r2SCAN+rVV10 gives C2/m PaOBr3(001) on R-3m RbSmSe2(10-11) a work of separation of 0.37 J/m², a shortest distance across of 2.90 Å and an interface dipole of 1.35 eV.
r2SCAN+rVV10 gives tetragonal TaP (103)/monoclinic Al2O3 (100) (remark: this method failed a lab check: work of separation) a work of separation of 0.38 J/m².
r2SCAN+rVV10 predicts that Fm-3m HfB12(110) on P42/mnm MoO2(100) has a work of separation of 2.76 J/m², a shortest distance across of 1.28 Å and a contact potential of -1.28 eV.
r2SCAN+rVV10 predicts that P21/c HfO2(10-1) on P-3m1 BaMg2P2(10-11) has a work of separation of 1.14 J/m², a shortest distance across of 1.90 Å and an interface dipole of 0.06 eV.
r2SCAN+rVV10 gives aragonite-type NdBO3 (011)/hexagonal MoS2 (0001) a work of separation of 0.46 J/m², a shortest distance across of 3.16 Å and an interface dipole of -0.26 eV.
r2SCAN+rVV10 gives R-3m Bi2Te3(0001) on F-43m GaN(110) a work of separation of 0.36 J/m², a shortest distance across of 2.95 Å and an interface dipole of -0.37 eV.
r2SCAN+rVV10 predicts that C15 ZrW2 (110)/orthorhombic BaB2Se6 (001) (remark: this method failed a lab check: work of separation) has a work of separation of 2.98 J/m².